{"compound": "Si2CN4 (silicon carbodiimide nitride)", "space_group": "Aea2", "system": "Zn atom occupying a Si lattice site (Zn_{Si})", "method": "HSE06 hybrid DFT", "remark": "this charge state isn't settled", "distance from the Zn atom to its nearest neighbour, N (charge 0) [Å]": 1.92, "displacement of the Zn atom from the lattice site (charge 0) [Å]": 0.21, "distance from the Zn atom to its nearest neighbour, N (charge -1) [Å]": 1.94, "displacement of the Zn atom from the lattice site (charge -1) [Å]": 0.11, "distance from the Zn atom to its nearest neighbour, N (charge -2) [Å]": 1.94, "displacement of the Zn atom from the lattice site (charge -2) [Å]": 0.21}